Task: estimate the r2SCAN result for an In atom (bonded to 6 O; 3.42 Å from the defect) at interstitial H (charge +1; as a hydroxyl; nearest metals Ga at 2.4 Å, In at 2.5 Å, In at 2.8 Å, In at 2.9 Å and In at 3.0 Å) in amorphous In-Ga-Zn oxide (In:Ga:Zn = 3:2:1) (remark: not checked against measurements; a learned potential made the glass; without the cell's charged background, about 0.2 eV higher per unit of positive charge; with the core hole its sign may differ).
Answer: initial-state ΔBE(In 1s) vs. the In mean in the defect-free film 0.11 eV and In 1s BE shift (initial state only, same atom, defective minus pristine) 0.11 eV

Q: What does rev-vdW-DF2 give for an ordered monolayer of the amine C12H27N (R-NH2 → RNH2*, R = dodecyl) on adsorbate-free W2N(001) (tetragonal, β-Mo2N prototype) (molecules packed at 5.46 per nm², 1 to a cell) (remark: this kind of calculation missed its lab check; such tilts were far too large)?
A: The chain tilt angle from the surface normal is 23 deg.

Task: estimate the RPBE//r2SCAN+rVV10 result for the etch step (*N)2(*NH)SiCl + HF(g) → (*N)2SiClF + *NH2 (HF breaking the Si-N back bond (to *NH)) on β-Si3N4(0001) with 6.0 Cl and 6.0 NH per nm² (1.50 nm² cell) (remark: not checked against measurements).
Answer: initial-state adsorption energy Ead (negative for binding) 0.00 eV

Task: estimate the r2SCAN+rVV10 result for Nb_4 cluster on the clean TaC(100) surface (most stable flat-lying geometry).
Answer: shortest Nb-Nb distance in the cluster 2.60 angstrom, distance to the nearest surface C atom 2.05 angstrom, Bader net charge on the supported cluster (positive = electron-deficient) 1.24 e, cluster net spin magnetic moment from Hirshfeld analysis 1.8 μ_B and cluster–substrate binding energy excluding the relaxation of the detached cluster (positive = bound) 13.69 eV

Q: What does HSE06 give for a magnesium dopant on a boron site (Mg_B) in h-BN (at the measured lattice, charge +1, spin 1, about C3v symmetry, nucleus: B with 3 N at 1.44 to 1.45 Å, 3.43 Å from the atom with the most spin, mean of 3 alike) (remark: in a test radical the isotropic part was over 25% off the all-electron value)?
A: The smallest-magnitude principal value of the ¹¹B hyperfine tensor is -0.28 MHz, the intermediate-magnitude principal value of A(¹¹B) is -0.31 MHz, the principal ¹¹B hyperfine coupling constant with the largest absolute value is 0.64 MHz and the core contribution to A_iso(¹¹B) is 0.00 MHz.

Task: estimate the r2SCAN+rVV10 result for the band of the Ga-O stretch of OH bonded to Ga (the lower in wavenumber of 2 such; one mode per cell) at the reacting site before the step O-ZrCl3* + H2O → O-ZrCl2(OH)* + HCl (earlier: ZrCl4 binds at O-H and loses Cl as HCl) on amorphous InGaZnO4 surface with 6.9 OH groups per nm² (1.2 nm² surface cell) (remark: not checked against measurements; one small patch, and a learned potential made the glass; other bonds also changed, which the equation doesn't show).
Answer: IR intensity per cell with the field normal to the surface 13 km/mol

Q: What does DD-r2SCAN give for Se on C's site in C (space group Fd-3m) (net spin 1 μB at charge -1 and 0 μB at charge -2, in a metastable form at charge -1) (remark: such values missed their lab check)?
A: The Franck-Condon photoionization energy for electron release from charge -2 is 1.10 eV and the Eem for hole capture at q = -2 (vertical, if radiative) is 4.49 eV.

Q: What does HSE06 give for the vacancy–phosphorus complex (V_Ge–P_Ge) in diamond-cubic Ge (space group Fd-3m) (at the measured lattice, charge -2, spin 1/2, about Cs symmetry, nucleus: Ge with 3 Ge at 2.48 to 2.53 Å, with the most spin, mean of 2 alike) (remark: probably depends on the cell's size; sensitive to the k-mesh)?
A: The net spin within the atom's Voronoi cell is 0.165 electrons, the Ns↑ − Ns↓ in the atom's PAW sphere is 0.050 electrons and the atomic p spin population ρp (PAW sphere) is 0.060 electrons.

Task: estimate the r2SCAN+rVV10 on rescaled rev-vdW-DF2 geometries result for S out-diffusion at the Al-terminated (110) face of γ-TiAl (indices of the four-atom cell, 1.5 S atoms/nm², from its most stable site 2.15 to 5 Å deep to that up to 2.15 Å deep) (remark: not checked against measurements; the slab may have a lower magnetic state; metastable, as a structure with a displaced host atom lies lower).
Answer: overall energy barrier without zero-point correction 1.86 eV

Q: What does r2SCAN give for an O atom (bonded to 1 Ga and 3 Zn; 2.82 Å from the defect) at interstitial H (charge -1; as H on metal; nearest metals Zn at 1.6 Å, Zn at 1.7 Å, Zn at 2.5 Å, Zn at 3.0 Å and Ga at 3.0 Å) in amorphous gallium zinc oxide with an atomic Ga:Zn ratio of 1:5 (remark: not checked against measurements; a learned potential made the glass; usually not the lowest form at this charge; includes a lasting rearrangement of the glass; without the cell's charged background, about 0.2 eV higher per unit of positive charge; with the core hole its sign may differ)?
A: The initial-state ΔBE(O 1s) vs. the O mean in the defect-free film is 0.27 eV and the O 1s BE shift (initial state only, same atom, defective minus pristine) is 0.39 eV.

Q: What does r2SCAN ΔSCF on r2SCAN+rVV10 geometries give for a surface Mg atom (bonded to 5 O, and to F of the adsorbate; 0.1 Å above the adsorbate-free surface's top heavy atom; one of 2 alike) beside intact adsorbed ClF3 on clean (100)-oriented MgO surface (at a coverage of 0.71/nm²) (remark: its lab check passed, but had no case like this; its calibration, in a metal, may not carry over; at best metastable, as a reacted form is lower)?
A: The Mg 2p3/2 core-level binding energy (CLBE, from the surface's pre-adsorption vacuum level, aligned to one measured peak) is 53.82 eV.

Q: What does HISS give for C occupying a lattice site of Si with additional H near the interface between a film of HfO2 and its Si(001) substrate (3.2 Å below the upper HfO2/Si(001) interface (interface 1), in the Si) (remark: one site in one model; the passivant doesn't stay bonded at the defect; its depth differs with its charge; the same calculation in HSE06 missed its lab check)?
A: The thermodynamic transition level ε(+1/-1) relative to the Si valence band maximum is 1.32 eV.

Q: What does harmonic transition-state theory on r2SCAN+rVV10//rev-vdW-DF2 give for the reaction Si2H6* + F* → SiH3SiH2* + HF* on Mo(110) precovered with 7.1 F per nm² (1.12 nm² cell) (remark: the same calculation in rev-vdW-DF2 missed its lab check on clean surfaces' barriers; the layer rearranges into a higher form than its reference, and a lower one may exist; an adsorbate has partly split; an adsorbed state may be short-lived; it may split as it lands; the barrier may be far too high, as the path may not begin at the reactant's lowest pose)?
A: The log10 of the forward rate constant in site⁻¹ s⁻¹ at 200 °C and unit coverages is -18.7, the log10 of the forward rate constant in site⁻¹ s⁻¹ at 300 °C and unit coverages is -13.1 and the log10 of the forward rate constant in site⁻¹ s⁻¹ at 400 °C and unit coverages is -9.1.

Task: estimate the HSE06 on r2SCAN+rVV10 geometries result for an unsupported (100) nanosheet comprising 5 cationic layers of antipolar Pbca-Hf0.5Zr0.5O2 (Miller indices referred to a 10.0 × 5.2 × 5.1 Å cell, alternating Hf and Zr planes, clean surface) (remark: not checked against measurements; it may have no barrier to the lower form; only metastable).
Answer: surface energy (mean of both faces) 1.92 J/m2, energy measured from that of the bulk P21/c monoclinic structure 691.1 meV per cation and absolute value of the vacuum-level discontinuity across the film 0.29 eV

Q: What does LDA give for wurtzite GaN alloyed with Ca and Nb at 33.3% and 16.7% of the cation sites, respectively (fully relaxed, one Ga24Ca16Nb8N48 SQS, uniform switching through the layered hexagonal (P6_3/mmc) structure) (remark: not checked against measurements)?
A: The polarization switching barrier is 92.7 meV per formula unit, the reaction energy of polarization switching, E_final − E_initial, without dopant rearrangement is -6.5 meV per formula unit and the Ps along c (ΔP/2) is 110.7 μC/cm2.

Task: estimate the r2SCAN+rVV10 on rev-vdW-DF2 geometries result for an ordered monolayer of the phosphonic acid C11H25O3P (R-PO(OH)2 → RPO3H* + H*, R = undecyl, H* on a surface anion) on clean rutile SnO2 (110) surface (molecules packed at 2.33 per nm², 1 to a cell) (remark: not checked against measurements; sensitive to the slab's thickness; protons moved, so the layer isn't quite the equation's product).
Answer: ΔE_rxn per molecule (vs uncoated surface + gas, negative if favourable) -5.03 eV

Q: What does PBEsol on rescaled r2SCAN geometries give for nitrogen trapped by the silicon vacancy in NiSi2 (space group Fm-3m) (remark: not checked against measurements)?
A: The log₁₀(N_vac/N_host) for a trapped N fraction of 0.5 at T = 100 °C is -3.9, the log₁₀(N_vac/N_host) for a trapped N fraction of 0.5 at T = 400 °C is -2.3 and the log₁₀(N_vac/N_host) for a trapped N fraction of 0.5 at T = 800 °C is -1.6.

Q: What does r2SCAN give for a lithium dopant on a gallium site (Li_Ga) in beta-Ga2O3 (charge 0, at a 4-fold site of Ga, Cs symmetry, atom: the defect's Li, with 4 O as neighbours)?
A: The single-atom spring constant k_max along the stiffest direction with all other atoms clamped is 7.47 eV/Å², the on-site force constant along the intermediate principal axis (all other atoms fixed) is 5.78 eV/Å² and the on-site IFC (softest axis, other atoms fixed) is 4.89 eV/Å².

Q: What does r2SCAN on r2SCAN+rVV10 geometries give for a C atom (in C3H7AlO; bonded to 3 H and C; one of 2 alike) of the adsorbed product of the step O-H* + O-AlMe(OiPr)* → (O)2Al(OiPr)* + CH4 (earlier: AlMe2(OiPr) monomer binds at O-H and loses Me as CH4) on La2O3(0001) (hexagonal, hydroxylated, 10.0 OH/nm²) (at a coverage of 0.83/nm²) (remark: one of several forms of this termination; the surface is metastable, as it has a lower form; the product may have lower forms)?
A: The net Bader charge of the carbon atom in the ground state is -0.02 e and the range of initial-state C 1s core-level shifts among like atoms (max − min) is 0.10 eV.

Q: What does r2SCAN on r2SCAN+rVV10 geometries give for an O atom (bonded to N of the surface) of reacted O3 (split into HO2 (with H from the slab, on Hf) and H2NO (with NH2 from the slab, with no bond to the surface)) on aminated monoclinic HfO2(001), with 3.8 bridging NH2 and 3.8 bridging OH per nm² (coverage 0.95 per nm²) (remark: the surface is metastable, as it has a lower form; other products may be lower; less sure, as electrons probably drifted into a level that the hole pulls down)?
A: The Bader charge of O with the core hole (hole charge included) is -0.33 e and the increase in the adsorbate's Bader electron population with the core hole (an overestimate of the charge transfer) is 0.52.

Task: estimate the optB88-vdW//rev-vdW-DF2 result for the elementary step NH3* → NH2* + H* on the Ru(10-15) surface precovered by 2.4 Me-amd nm⁻² (1.69 nm² cell, Me-amd: N,N'-dimethylacetamidinate) (remark: the same calculation in rev-vdW-DF2 missed its lab check on clean surfaces' barriers).
Answer: Ea from the adsorbed reactant 1.19 eV and activation energy of the reverse reaction from the separately adsorbed products 1.56 eV

Q: What does DD-r2SCAN give for the nitrogen–chlorine complex (N_O–Cl_O) in α-Al2O3 (lowest-energy configuration for each charge state) (remark: the supercell may bias an open shell's anisotropy; not checked against measurements)?
A: The formation energy shift per percent of tensile biaxial (001) strain, q = +1, at EF = EV is -282 meV/%, the lowest slope of formation energy vs. tensile strain among defect orientations, uniaxial stress along [100], charge +1, Fermi level at the valence band maximum is -109 meV/% and the max. dE_f/dε over orientations (uniaxial stress ∥ [100], tensile ε > 0, q = +1, EF = E_VBM) is -82 meV/%.

Task: estimate the r2SCAN+rVV10//rev-vdW-DF2 result for SiCl2(ads) → SiCl(ads) + Cl(ads) on Mo3Si(110) (Si termination, N precoverage 14.8 nm⁻²) (supercell area of 1.35 nm²) (remark: the same calculation in rev-vdW-DF2 missed its lab check on clean surfaces' barriers; the layer has a lower arrangement that the search missed; the surface itself rearranges; may include a further rebuilding of the surface).
Answer: coverage-induced shift of the transition-state energy from its clean-surface value, both relative to the gas phase 0.07 eV

Task: estimate the ωB97X-D3(BJ) result for the gas-phase ligand exchange Rh(C2H4)2(acac) + Si2H6 → RhH(C2H4)2 + CH3C(O)CHC(CH3)OSiH2SiH3 (acac: acetylacetonate).
Answer: new Rh–H bond length in the first product 1.50 angstrom, Rh–H Mayer bond order in the first product (new bond) 0.97, Hirshfeld charge of Rh in the first product 0.31 e, r_Si–O (new bond in product 2) 1.70 angstrom, Mayer bond order of the second product's new silicon–oxygen bond 1.09 and Hirshfeld net atomic charge on the silicon atom at the site of reaction in the second product 0.28 e

Task: estimate the r2SCAN result for an In atom (bonded to 5 O; 3.98 Å from the defect) at an O vacancy with one H 2.7 Å away (charge -1; as H on metal; the missing O was bonded to 2 In and 1 Ga; the metals nearest to the vacant site are In at 1.5 Å, Ga at 1.7 Å, In at 2.9 Å, Zn at 3.2 Å and In at 3.3 Å) in amorphous In-Ga-Zn-O (In:Ga:Zn = 3:1:1) (remark: not checked against measurements; a learned potential made the glass; metals trap two of the electrons, and in HSE06 such forms are almost never as stable as charge +1; includes a lasting rearrangement of the glass; without the cell's charged background, about 0.2 eV higher per unit of positive charge; with the core hole its sign may differ).
Answer: initial-state ΔBE(In 1s) vs. the In mean in the defect-free film 0.13 eV and In 1s BE shift (initial state only, same atom, defective minus pristine) -0.25 eV

Task: estimate the transition-state theory on HSE06-D3(BJ)//r2SCAN+rVV10 result for the reaction Al(CH3)2* → AlCH3* + CH3* (decomposition of an adsorbed fragment; the group's CH3 moves to a surface Ga atom that is two bonds from its site, and its Al atom bonds to a surface As atom that is bonded to its site) at a threefold atom at the trench's edge and the dimer atom that it bears (Ga-CH3 and As-Al(CH3)2) on otherwise clean GaAs(001)-β2(2×4) (2.55 nm² cell) (remark: r2SCAN+rVV10 missed its lab check on barriers; the surface rearranged as it relaxed).
Answer: common logarithm of the reaction rate constant over the barrier (s⁻¹) at T = 400 °C 3.8, common logarithm of the reaction rate constant over the barrier (s⁻¹) at T = 550 °C 5.4 and common logarithm of the reaction rate constant over the barrier (s⁻¹) at T = 700 °C 6.4

Q: What does PBEsol at r2SCAN's lattice give for the vacancy–beryllium complex (V_As–Be_Ga) in CuAu-I ordered InGaAs2 (space group P-4m2) (In and Ga in alternate (001) planes (the real alloy is mostly random), charge 0, Cs symmetry, local vibrational mode: the highest of 3, mainly a stretch of As-Be)?
A: The harmonic vibrational frequency (64-site supercell, single k-point) is 536 cm-1.

Q: What does RPBE on rescaled rev-vdW-DF2 geometries give for inward diffusion of N at the stepped Rh(211) surface (the most weakly bound atom of an adsorbed layer of 9.9 N atoms/nm² (7 per cell), with the others left on the surface, from its most stable site up to 2.15 Å deep to that 2.15 to 4.3 Å deep) (remark: not checked against measurements; a whole plane shifted sideways, so it may depend on the slab's size)?
A: The overall energy barrier without zero-point correction is 1.10 eV.

Task: estimate the r2SCAN on HSE06 geometries result for the magnesium–boron complex (Mg_Al–B_Al) in 2H-AlN (charge +1, spin 1, about Cs symmetry, nucleus: Al with 4 N at 1.87 to 1.91 Å, 5.88 Å from the atom with the most spin, mean of 2 alike) (remark: the isotropic part lacks core polarization).
Answer: a_iso(²⁷Al) -11.4 MHz and b(²⁷Al) = (A∥ − A_iso)/2 0.33 MHz

Task: estimate the LAK on r2SCAN geometries result for MgZnO2 (Pmc21) with Cl on 3.12% of the O sites (1.3×10²¹ cm⁻³) (ordered alloy, periodic array of neutral dopants, site beside 2 Mg and 2 Zn, at the undoped r2SCAN lattice, site symmetry m, no spin-orbit coupling) (remark: not checked against measurements; another form is close in energy, and other methods may prefer it).
Answer: Fermi level position above the conduction band edge of the undoped host in the rigid-band approximation (RBA) at the same electron count 1.084 eV and DOS at the Fermi level in the rigid-band approximation (undoped host, same electron density) 2.3e+21 per eV per cm³

Task: estimate the optB88-vdW on rev-vdW-DF2 geometries result for an ordered monolayer of the carboxylic acid C13H26O2 (R-COOH → RCOO* + ½ H2, R = dodecyl) on clean β-Mo2N(001) slab (molecules packed at 5.54 per nm², 1 to a cell) (remark: this kind of calculation missed its lab check; r2SCAN+rVV10's magnetism here may be an artefact; such changes were mostly too negative; noisy by about 0.05 eV).
Answer: ΔΦ -0.97 eV

Task: estimate the HSE06 result for C on O's site with added F near the interface of amorphous Al2O3 on amorphous InGaZnO4 (1.2 Å into the amorphous InGaZnO4 from interface 1) (remark: one site in one model; the defect moves or rebonds away from this site; its depth differs with its charge; this method missed its lab check).
Answer: A_iso(C-13) at the site of maximum spin density, q = +2 13.8 MHz